PBE predicts that the (10-10) surface of MoN (P63/mmc) (7.4 Å film) has a density of states within about 0.2 eV of the Fermi energy of 0.619 states/eV per atom.
PBEsol predicts that an ordered RuP<sub>0.5</sub>As<sub>0.5</sub>(010) slab (Pmn2<sub>1</sub>) (16.9 Å film) has a density of states within about 0.2 eV of the Fermi energy of 0.752 states/eV per atom.
r2SCAN gives a NiLaSi(110) slab (I4<sub>1</sub>md) (5.8 Å film) a density of states within about 0.2 eV of the Fermi energy of 0.751 states/eV per atom.
PBE+D3(BJ) predicts that a sheet of Hf2S2SeTe (Pm) (2 layers) (remark: doubtful) has a density of states within about 0.2 eV of the Fermi energy of 0.103 states/eV per atom.
PW91 predicts that BiIn (P4/nmm) (remark: doubtful) has a density of states within about 0.2 eV of the Fermi energy of 0.283 states/eV per atom.
r2SCAN+rVV10 predicts that epsilon-Cu3Sn (Pmmn) has a density of states within about 0.2 eV of the Fermi energy of 0.255 states/eV per atom.
r2SCAN gives CoPtO<sub>2</sub> delafossite a density of states within about 0.2 eV of the Fermi energy of 0.131 states/eV per atom.
LDA predicts that the (001) surface of PdCu3As2 (P-4m2) (17.7 Å film) has a density of states within about 0.2 eV of the Fermi energy of 0.432 states/eV per atom.
PBE gives Mg<sub>2</sub>Li<sub>3</sub> (C2/m) a density of states within about 0.2 eV of the Fermi energy of 0.442 states/eV per atom.
PBEsol gives a CdNiCoGe(110) slab (P4mm) (8.0 Å film) a density of states within about 0.2 eV of the Fermi energy of 0.673 states/eV per atom.
PBEsol gives a Fe<sub>3</sub>Re(0001) slab (P6<sub>3</sub>/mmc) (6.0 Å film) (remark: doubtful) a density of states within about 0.2 eV of the Fermi energy of 1.350 states/eV per atom.
PBEsol+D3(BJ) gives a CuO(101) slab (P4<sub>2</sub>/mmc) (10.1 Å film) a density of states within about 0.2 eV of the Fermi energy of 0.590 states/eV per atom.
PBEsol gives a (110) slab of FeNi (about 9 Å thick ({100} on the underlying cubic axes)) a density of states within about 0.2 eV of the Fermi energy of 0.860 states/eV per atom and a maximum atom-resolved spin moment of 2.958 Bohr magnetons.
PBE+rVV10L predicts that a CuZrSiP(100) slab (P4/nmm) (3.6 Å film) has a density of states within about 0.2 eV of the Fermi energy of 0.413 states/eV per atom.
LDA gives a SnCuNi<sub>2</sub>(001) slab (Cmcm) (8.6 Å film) a density of states within about 0.2 eV of the Fermi energy of 0.615 states/eV per atom.
PBEsol predicts that a B2 AlCo(110) slab (10.0 Å film) has a density of states within about 0.2 eV of the Fermi energy of 0.592 states/eV per atom.